Q: What does MS-PBEl give for a V8Ru(110) slab [I4/mmm] (t_film = 6.3 Å)?
A: The work function is 4.75 eV.

Task: estimate the r2SCAN+SOC result for the (11-20) surface of Zr3TiAs4 [P3m1] (3.7 Å film).
Answer: work function 4.61 eV

Q: What does v2-sregTM give for a Sc4Ir2Rh(0001) slab [R-3m] (t_film = 14.6 Å)?
A: The work function is 2.93 eV.

Q: What does r²SCAN give for the (110) surface of BaHg2 [Imma] (10.8 Å film)?
A: The work function is 2.79 eV.